Calculated properties

r2SCAN+rVV10 predicts that the etch step F2(g) → F (on a further Si and a further Si) + F (on its neighbour Si), with the surface's Si-Si parted (the first reaction of F2 near the Si-Si dimer bond of (*Si)2(*SiF)SiF) on Si(100)-(2×1) slab fully F-capped at the dimers, one F per dimer atom (1.18 nm² cell) has a ΔZPE of adsorption before reaction of 0.03 eV and a ΔZPE of reaction (separated reactants → product) of 0.05 eV.